* Cu3Sn (No. 194), P = 3 GPa: PBE crystallographic density D_x 8.991 g cm⁻³, mean nearest-neighbour distance 2.630 Å, minimum nearest-neighbour distance for Sn 2.736 Å; vs measured: Cu3Sn (phase not stated) at ambient pressure: density 8.9 g/cm³ (298 K)
* Zr6CP5 (No. 12): PBEsol crystallographic density D_x 5.763 g cm⁻³, mean nearest-neighbour distance 2.461 Å, a 6.320 Å, b 10.91 Å, c-axis length 6.327 Å, lattice parameter β (conventional cell) 109.4 deg